When the uncharged aqueous species [CdF2(H2O)4] (distorted octahedral structure, 2S + 1 = 1) is calculated with ωB97M-V/SMD//B3LYP-D4 with no outer waters, the smallest Cd–F Wiberg bond index (WBI) is 0.14, the max Wiberg BO for Cd–F bonds is 0.17, the WBI_min(Cd–OH2) is 0.06 and the maximum Cd–OH₂ Wiberg bond index is 0.09.